{"compound": "PtNiGe₂(0 1 0) surface", "space_group": "P2₁/m, monoclinic", "system": "slab thickness = 9.0 Å", "method": "PBEsol", "density of states within about 0.2 eV of the Fermi level [states/eV per atom]": 0.511}
{"compound": "Ta₆WC₇(1 0 0) surface", "space_group": "C2/m, monoclinic", "system": "slab thickness = 9.8 Å", "method": "WC", "density of states within about 0.2 eV of the Fermi level [states/eV per atom]": 0.396}